{"formula": "IrNi3Si4", "sg": "Pm", "case": "+2% biaxial strain in the (100) plane", "xc": "DFT (PBE)", "a-axis length [Å]": 5.169, "b-axis length [Å]": 3.428, "c-axis lattice parameter [Å]": 5.950, "crystallographic density Dx [g/cm3]": 7.571, "average nearest-neighbour interatomic distance [Å]": 2.336, "shortest Ir–X distance (X in the first shell) [Å]": 2.373}
{"formula": "rhombohedral GaAlAsSb", "sg": "R3m, No. 160", "xc": "PET-OMat-S+D3(BJ) (machine-learned potential)", "remark": "without LO-TO splitting", "ω_max(Γ) [cm⁻¹]": 330}
{"formula": "rhombohedral HgRuP2", "sg": "R3m, No. 160", "case": "at 6 GPa", "xc": "DFT (PBE)", "cell volume per atom [Å³/atom]": 20}
{"formula": "Zr2PtNiSn2", "sg": "R3m", "xc": "DFT (PBEsol)", "CBM effective mass [m_0]": 0.84}
{"formula": "orthorhombic BaSrZr2O6", "sg": "Amm2, No. 38", "xc": "rigid-ion Morse (force field)", "remark": "doubtful", "bulk elastic modulus [GPa]": 181}
{"formula": "orthorhombic ScPb2TaO6", "sg": "Amm2, No. 38", "case": "-2% biaxial strain in the (001) plane", "xc": "HSE03", "calculated bandgap energy [eV]": 3.7}
{"formula": "marcasite-type osmium diphosphide", "sg": "Pnnm, No. 58", "case": "+1% uniaxial strain along [100]", "xc": "DFT (PBEsol)", "remark": "without LO-TO splitting", "ω_max(Γ) [cm⁻¹]": 534}
{"formula": "Na2SnO3", "sg": "Cmcm", "xc": "DFT (r2SCAN)", "remark": "doubtful: it includes the strain energy of another functional's geometry", "formation enthalpy [eV atom⁻¹]": -1.8, "measured": "Na2SnO3 (phase not stated): formation enthalpy = -276 kcal/mol (298 K)"}